Calculations on [Pb(C2H7NO)(H2O)4]2+ (solvent: water) (distorted pentagonal pyramidal, singlet, ligand bound by 1 alcohol OH and 1 amine N, protonated at coordinated alcohol O; ligand, in any protonation state: ethanolamine) with B3LYP-D4/C-PCM with no outer waters yield a Pb–N coordination bond length for the ligand's amine group of 2.471 Å, a bond length from Pb to the ligand's alcohol OH of 2.741 Å, a distance from Pb to the nearest coordinated water oxygen of 2.632 Å and a longest Pb–OH2 bond length of 2.721 Å.